Simulation summary

Calculations on a neutral vacancy on the Na sublattice (site 3 of 4) in triclinic Na4CoO4 (P-1) (supercell size: 36 atoms) with DD-r2SCANH (remark: not the ground state) yield a calculated largest spacing between adjacent energy levels near the Fermi level of 1.799 eV, a calculated gap between the highest occupied and lowest unoccupied levels of 1.309 eV, a net spin magnetization integrated over the cell of 21 μB and a largest atomic spin magnetic moment of 3.302 μB.
Calculations on a slab model of the (100) surface of YAu (ca. 11 Å thick, outermost gold exchanged for cobalt) with hybrid DFT (HSE06) yield a calculated VBM–CBM gap of 0.00 eV.
Calculations on N substituting for S (site 1 of 2) in YCuS2 (P212121) (1 in 16) with r2SCAN+D3(BJ) (remark: doubtful: it includes the strain energy of another functional's geometry) yield a substitutional energy of 2.48 eV.
With r2SCAN+SOC, we obtain for Sn substituting for Ga (site 2 of 3) in Sr2Rh3PtGa4 (P-4m2) (1 in 16) a mean density of states in a window of roughly ±0.4 eV centred on E_F of 0.400 states/eV per atom.
With RPA@r2SCAN, we obtain for triclinic Li6TaNbO8 (P-1) (remark: doubtful: it includes the strain energy of another functional's geometry) an enthalpy of mixing ΔH_mix from the C2/m end members Li3TaO4 and Li3NbO4 of 0.121 meV atom⁻¹.
Calculations on the (10-11) trigonal Sc2Hf3N4 surface (P-3m1) (5.4 Å thick film) with DFT-PBEsol yield a mean density of states in a window of roughly ±0.2 eV centred on E_F of 0.438 states/eV per atom.
Calculations on hexagonal BaCeN2 (P63/mmc) with HISS yield a calculated largest spacing between adjacent energy levels near the Fermi level of 1.848 eV and a calculated gap between the highest occupied and lowest unoccupied levels of 1.848 eV.
Calculations on Cd substituting for In in ZnIn2 (Fm-3m) (1 in 16) with DFT (r2SCAN) yield a substitutional energy of 0.04 eV.
Calculations on a substitutional Be impurity in bcc gold (1 out of 32) with hybrid DFT (HSE06) yield a substitutional energy of 0.28 eV.
Calculations on a neutral vacancy on the La sublattice in orthorhombic CaLaNi4In2 (Pmm2) (pure-element reservoirs, 32-atom supercell) with hybrid DFT (HSE06) (remark: doubtful: it includes the strain energy of another functional's geometry) yield an energy of formation of 3.42 eV.
Calculations on orthorhombic ordered ZnSe0.5Te0.5 (Pmm2) with DFT (r2SCAN) yield a unit-cell edge length a of 4.170 Å, a unit cell dimension b of 12.54 Å and a cell parameter along the c axis of 5.863 Å.
With DFT-PBEsol, we obtain for a neutral vacancy on the Cu sublattice (site 1 of 2) in monoclinic AgCu4F8 (C2/m) (supercell size: 26 atoms) a mean density of states in a window of roughly ±0.4 eV centred on E_F of 0.468 states/eV per atom, a spin polarisation of the electronic states near the Fermi level of -83.56 %, a net spin magnetization integrated over the cell of 5 μB and a largest atomic spin magnetic moment of 0.661 μB.
With revTPSS, we obtain for tetragonal LiAlSe2 (lithium aluminum selenide) (I-42d) a hole effective mass (harmonic mean over directions) of 0.579 m_e.
With mBEEF, we obtain for a neutral P vacancy in LiMnPO4 (Cmcm) (28-atom cell) (remark: not the ground state) a net spin magnetization integrated over the cell of 15 μB and a largest atomic spin magnetic moment of 3.652 μB.
Calculations on V2CdBr6 (C2/m) with r2SCAN+D3(BJ)-ATM (remark: not the ground state) yield a calculated VBM–CBM gap of 1.92 eV.
Calculations on As replacing O (next to 4 Sc) in monoclinic ScO2 (scandium dioxide) (C2/m) (1 out of 16) with DFT-PBEsol yield a substitutional energy of 5.59 eV.